[LAK with a full core hole on r2SCAN geometries] amorphous In-Ga-Zn-O (In:Ga:Zn = 2:1:1), O atom (neighbours Zn at 1.87 Å (which has 4 O), In at 2.16 Å (6 O), In at 2.25 Å (5 O), In at 2.26 Å (5 O); 2.75 Å from the defect) at an O vacancy (charge +2; the missing O was bonded to 3 In and 1 Zn; nearest metals In at 2.2 Å, In at 2.2 Å, In at 2.4 Å, Zn at 2.9 Å and In at 3.6 Å), 1 eV broadening, energy scale calibrated to ZnO's measured peak (remark: not checked against measurements; a learned potential made the glass; includes a lasting rearrangement of the glass): σ_peak (O K-edge absorption, 1st of 4 peaks) = 0.99 Mb, maximum cross-section σ_max of O K-edge absorption peak 2 of 4 = 0.67 Mb, photoabsorption cross-section σ at the 3rd of 4 O K-edge peaks = 0.48 Mb, O K-edge absorption cross section at the 4th of 4 peaks = 0.50 Mb
[ωB97M(2)//PBE0-D3(BJ)] gas-phase reaction SiH2Br2 + H2O → SiHBr2(OH) + H2 (remark: not checked against measurements; the barrier from the reactants' complex may be much higher): single-step enthalpy barrier at 298 K from separated reactants = 140.2 kJ mol⁻¹
[HSE06 ΔSCF on r2SCAN+rVV10 geometries] a-Al2O3 functionalized with OH at 7.2 groups/nm², Cl atom (bonded to In, and to Al of the surface) of intact adsorbed InCl3, coverage 0.90 per nm² (remark: its lab check passed, but had no case like this; one small patch, and a learned potential made the glass; the surface is metastable, as it has a lower form; a bond of the surface opens): E_B(Cl 2p3/2) (adsorbate-free surface E_vac = 0, calibrated to one experimental line) = 203.59 eV
[a collision-limit estimate on CCSD(T)//PBE0-D3(BJ)] gas-phase reaction AuMe3(OH2) → AuMe3 + H2O (remark: not checked against measurements): log10 of the upper-bound first-order rate constant (s⁻¹) in the high-pressure limit at 200 °C = 10.6, log10 of the upper-bound first-order rate constant (s⁻¹) in the high-pressure limit at 300 °C = 11.6, log10 of the upper-bound first-order rate constant (s⁻¹) in the high-pressure limit at 400 °C = 12.4
[RPBE//rev-vdW-DF2] the reaction NiCp2* → Ni(cyclo[CCHCHCHCH])(Cp)* + H* on Ni/Si-terminated NiSi(111) precovered with 2.6 H per nm², 1.54 nm² cell: E_a from the adsorbed reactant = 1.04 eV, ΔE_TS relative to the clean surface (gas-phase reference for both) = 0.34 eV
[ωB97X-D3(BJ)] gaseous c-Si6H12, name: cyclohexasilane: bond length r(Si-H) = 1.490 Å, bonded Si–Si distance = 2.326 Å
[LAK on r2SCAN geometries] amorphous InGaZnO4 of low density (5.53 g/cm³), Ga atom (bonded to 5 O; 3.69 Å from the defect) at an O vacancy (charge +2; the missing O was bonded to 2 In and 1 Ga; nearest metals In at 2.1 Å, In at 2.5 Å, Ga at 2.6 Å, Ga at 3.2 Å and Zn at 3.6 Å) (remark: such values missed their lab check; a learned potential made the glass; includes a lasting rearrangement of the glass): ⁷¹Ga NMR quadrupolar coupling parameter C_Q = 11.0 MHz
[r2SCAN + SOC] Li2AgPb [F-43m], r2SCAN structure: specific Sharvin conductance, (001) plane = 0.505 ×10¹⁵ S/m², specific Sharvin conductance, (110) plane = 0.520 ×10¹⁵ S/m², specific Sharvin conductance, (111) plane = 0.538 ×10¹⁵ S/m²